[DD-r²SCAN] 4H-CSi, F incorporated on the C sublattice next to B incorporated on the C sublattice, ground-state configuration in each charge state (remark: not checked against measurements): lowest principal elastic dipole moment at charge +2 and EF = Ev (positive sign: defect expands the lattice) = 4.0 eV, second-largest principal value of the elastic dipole tensor Pij at q = +2 with the Fermi level at the valence band edge (positive sign for expansion) = 17.1 eV, maximum principal elastic dipole, charge +2, EF − E_VBM = 0 (positive for expansion) = 19.0 eV